First-principles data

Task: estimate the PBE0-D3(BJ)//ωB97X-D3(BJ) result for the gas-phase dissociative electron attachment e⁻ + Sn(tBu)(NMe2) → Sn(tBu)⁻ + NMe2 (remark: not checked against measurements).
Answer: thermodynamic energy threshold E_thr at 0 K 1.43 eV

Task: estimate the DFT (PBEsol) result for B substituting for Si at the coincidence interface of C54 TiSi2(001) with Ta-terminated WC-type TaN(0001) (one solute in every 1.38 nm², 7:19 surface cells coincident, 4.2° twist, TaN lattice strained by -1.2% and -1.8%, axes ordered from a (shortest) to c (longest)) (remark: the same calculation in r2SCAN missed its lab check; an idealized interface, with no sites tried inside the TaN; the conductor would break within itself first).
Answer: change in ideal work of separation per segregant atom, Rice-Wang thermodynamic model, segregant on the TiSi2 fracture surface (negative if embrittling) -0.47 eV

Task: estimate the LAK on r2SCAN geometries result for an O atom (bonded to 1 In and 2 Ga; 3.79 Å from the defect) at an O vacancy holding one H (charge -1; as H on metal; the missing O was bonded to 2 In and 1 Zn; nearest metals In at 1.7 Å, In at 2.1 Å, Zn at 2.1 Å, In at 3.4 Å and In at 3.5 Å) in amorphous In-Ga-Zn-O (In:Ga:Zn = 4:2:3) (remark: such values missed their lab check; a learned potential made the glass; metals trap two of the electrons, and in HSE06 such forms are almost never as stable as charge +1).
Answer: ¹⁷O quadrupole coupling constant (C_Q) 3.61 MHz

Q: What does ωB97M-V//ωB97X-D3(BJ) give for the gas-phase dissociative electron attachment e⁻ + GaH(OiPr) → GaH + OiPr⁻ (remark: not checked against measurements)?
A: The thermodynamic energy threshold E_thr at 0 K is 0.56 eV.

Q: What does RPBE-D3//r2SCAN+rVV10 give for Hf(OtBu)4 adsorbed on bare Cu2O(111) (molecular adsorbate, areal density 0.81 nm⁻²) (remark: not checked against measurements)?
A: The ΔE_ads (negative means binding) is -3.40 eV.

Task: estimate the HSE06-D3(BJ)//r2SCAN+rVV10 result for the reaction O-H* + APTES → O-Si(OEt)2(C3H8N)* + EtOH (APTES = (3-aminopropyl)triethoxysilane) on amorphous SiO2 with a methylated surface, used as a model of SiOCH, having 2.8 Si-CH3 and 1.4 OH per square nanometer (1.45 nm² periodic slab model) (remark: not checked against measurements; one patch of a glass that a learned potential made; the slab may have a lower form).
Answer: reaction energy before product desorption, relative to the separated reactants -1.16 eV, overall reaction energy, separated reactants to separated products -0.62 eV, ΔE_r for non-interacting reactants going to non-interacting products, with the surface annealed -1.02 eV and gaseous product desorption energy 0.54 eV

Task: estimate the ωB97M-V/SMD//B3LYP-D4 with no outer waters result for the aqueous complexation of [Ru(C3H2O4)(H2O)4]⁺ by C3H2O4²⁻ yielding [Ru(C3H2O4)2(H2O)2]⁻ + 2 H2O (ligand, in any protonation state: malonate) (remark: this method missed its lab check; the method's mean absolute error on like measurements is 8.1 log units).
Answer: log K for binding at 25 °C 21.7 and standard Gibbs free energy of reaction at 25 °C -123.8 kJ/mol

Task: estimate the DFT (PBEsol) result for TiO2 with a rutile-type crystal structure ((110) film strained 50% of the way to the lattice of RuO2, space group Cmm2, the ideal rutile cell's axes a ≤ b, single domain at 0 K and fixed strain) (remark: the same calculation in r2SCAN+rVV10 missed its lab check; functionals disagree on how polar it is; the cell is polar, so this may be a frozen ferroelectric's response; undoped rutile TiO2 comes out much too soft).
Answer: lowest eigenvalue of ε(0) 141, second-largest eigenvalue of the total (electronic + ionic) dielectric tensor 185 and largest principal component of the total (electronic + ionic) static dielectric tensor 251

Task: estimate the rev-vdW-DF2//r2SCAN+rVV10 result for the reaction Hf(NMe2)4 → C8H23HfN4* + H* (by C-H scission, with the H going to the surface's N; Hf(NMe2)4 = tetrakis(dimethylamido)hafnium) on pristine TiN(100) (1.16 nm² periodic slab model) (remark: not checked against measurements).
Answer: reaction energy before product desorption, relative to the separated reactants -1.38 eV

Task: estimate the rev-vdW-DF2 result for the reaction CNH2* → NH2* + C* on Ru(0001) (remark: this method missed its lab check).
Answer: barrier height from the adsorbed reactant to the transition state 1.39 eV

Task: estimate the r2SCAN meta-GGA result for C on B's site next to a vacancy of B in BN (F-43m) (in its lowest form at each charge) (remark: not checked against measurements).
Answer: acceptor ionization energy (0/-1) 1.75 eV, pressure coefficient of the (0/-1) transition level relative to the valence band maximum 3 meV/GPa and shift per unit pressure of the (0/-1) trap depth measured from the conduction band edge, E_C − E_T 0 meV/GPa

Q: What does DFT-LDA give for polar orthorhombic (Pca21) HfO2 with Ba on 3.12% of the cation sites and compensating vacancies on 1.56% of the O sites (biaxially strained (-2%) (111) film, one Hf31BaO63 special quasi-random supercell, monodomain state, direction 1 the long axis and direction 3 the polar axis, with P measured from fluorite) (remark: not checked against measurements)?
A: The C11 is 445 GPa, the C22 is 387 GPa, the C33 is 366 GPa, the C23 is 130 GPa, the C13 is 145 GPa and the C12 is 184 GPa.

Q: What does r2SCAN+rVV10//rev-vdW-DF2 give for the reaction HCl* → Cl* + H* on Co/Si-terminated CoSi(100) precovered with 8.5 Cl per nm² (periodic surface cell of 1.17 square nanometres) (remark: the same calculation in rev-vdW-DF2 missed its lab check on clean surfaces' barriers; the surface itself rearranges; the slab's lower magnetic state isn't used)?
A: The barrier height from the adsorbed reactant to the transition state is 0.77 eV and the transition-state energy relative to the gas-phase reactant is 0.54 eV.

Q: What does HSE06 hybrid DFT give for Al on Ge's site in rutile GeO2 (P42/mnm) (charge 0, spin 1/2, about Cs symmetry, nucleus: O with 1 Al at 1.97 Å and 2 Ge at 1.98 to 2.02 Å, with the most spin)?
A: The ¹⁷O isotropic hyperfine coupling constant is -54.5 MHz, the A_dip(¹⁷O) (A∥ = A_iso + 2A_dip) is -120 MHz, the e²qQ/h for ¹⁷O is -11.0 MHz, the quadrupolar asymmetry parameter η_Q is 0.35, the atomic spin population (Voronoi partitioning) is 0.786 electrons and the net s-electron spin within the atom's projector augmented-wave sphere is 0.012 electrons.

Task: estimate the r2SCAN meta-GGA result for C(O) in alpha-gallium(III) oxide (relaxed off-site C, interstitial–vacancy-like configuration, defect charge +4).
Answer: C off-site displacement Δr 1.48 Å

Q: What does r2SCAN+rVV10 give for t-Hf0.25Zr0.75O2:Gd (P42/nmc) with 12.5% Gd on the cation sublattice and 3.12% charge-compensating V_O on the O sublattice (fully relaxed, single Zr21Hf7Gd4O62 SQS) (remark: the tetragonal cell is distorted, and is tetragonal only on average)?
A: The Bader charge of Gd (average) is 2.22 e, the Bader charge of Zr (average) is 2.69 e, the Bader charge of Hf (average) is 2.73 e and the Bader charge of O (average) is -1.36 e.

Q: What does B3LYP-D4/C-PCM with no outer waters give for the [In(C3H11N2)(OH)(H2O)4]3+ cation in aqueous media (octahedral, singlet, ligand bound by 1 amine N, protonated at amine N; ligand, in any protonation state: 1,3-diaminopropane)?
A: The highest harmonic frequency is 3806 1/cm.

Q: What does HSE06 on r2SCAN geometries give for an In atom (with a share of the trapped electrons; neighbours O at 2.16, 2.18, 2.43 and 2.59 Å; nearest metal Ga at 2.75 Å; 1.73 Å from the defect) at an O vacancy holding one H (charge -1; as H on metal; the missing O was bonded to 1 In, 1 Ga and 1 Zn; nearest metals Ga at 1.4 Å, In at 1.7 Å, Zn at 2.2 Å, Zn at 3.3 Å and In at 3.5 Å) in amorphous InGaZnO4 (remark: such values missed their lab check, which had only other elements; a learned potential made the glass; metals trap two of the electrons, and in HSE06 such forms are almost never as stable as charge +1)?
A: The C_Q (e²qQ/h) of ¹¹⁵In is -355 MHz and the η_Q is 0.70.

Task: estimate the one-shot HSE06 on r2SCAN+rVV10 orbitals and geometries result for a free-standing (001) film of 2 cation layers cut from tetragonal (P42/nmc) Hf0.5Zr0.5O2 (indexed on a 3.6 × 3.6 × 5.2 Å cell, Hf and Zr in alternate planes, bare, held to its symmetry) (remark: this method missed its lab check; keeps its phase only while its symmetry is held; the k-mesh can miss a band edge).
Answer: E_vac − E_VBM(bulk) averaged over both surfaces 8.21 eV

Q: What does r2SCAN molecular dynamics give for one impact of a neutral 6.8 eV Xe atom on bare Pt(111) (incident at 45° from the normal, on a line that passes 1.40 Å from Pt at the top and 1.12 Å from Pt at the top, slab at 0 K, depths below the host's highest atom, negative above it) (remark: one trajectory, not a mean)?
A: The kinetic energy of the substrate at t = 400.8 fs is 1.52 eV.

Q: What does HSE06 hybrid DFT give for In(As) in monoclinic arsenic selenide (P21/c) (Wyckoff position 4e, coordinated by 3 Se at 2.42 Å on average)?
A: The minimum In–Se interatomic distance in charge state 0 is 2.55 Å, the In dopant offset from the lattice site at q = 0 is 0.41 Å, the minimum In–Se interatomic distance in charge state -1 is 2.65 Å, the In dopant offset from the lattice site at q = -1 is 0.10 Å, the minimum In–Se interatomic distance in charge state -2 is 2.78 Å and the In dopant offset from the lattice site at q = -2 is 0.49 Å.

Task: estimate the scalar-relativistic PBE0 result for an isolated system of one neutral carbon atom and one neutral strontium atom (lowest-energy state found, classical scattering from the repulsive branch, as a function of c.m. collision energy) (remark: not checked against measurements).
Answer: momentum-transfer cross section at 100 eV 2.52 Å², momentum-transfer cross section at 300 eV 1.45 Å², momentum-transfer cross section at 1000 eV 0.655 Å² and momentum-transfer cross section at 3000 eV 0.280 Å²

Task: estimate the rev-vdW-DF2 result for the reaction NiI2* → NiI* + I* on Al/Ni-terminated NiAl(110) (remark: this method missed its lab check).
Answer: barrier height from the adsorbed reactant to the transition state 0.41 eV

Task: estimate the LAK on r2SCAN geometries result for an O atom (neighbours Ga at 1.85 Å (which has 3 O), Ga at 1.93 Å (5 O), Ga at 2.04 Å (6 O); 3.45 Å from the defect) at interstitial H (charge 0; as a hydroxyl; nearest metals Ga at 2.1 Å, Ga at 2.4 Å, In at 2.7 Å, Ga at 2.7 Å and Ga at 3.3 Å) in amorphous indium-gallium oxide (1:5 In:Ga) (remark: a learned potential made the glass; this form is never the stable one in HSE06).
Answer: s-channel spin population in the atom's projector augmented-wave sphere 0.006 electrons and p component of the local spin magnetization in the PAW sphere 0.060 electrons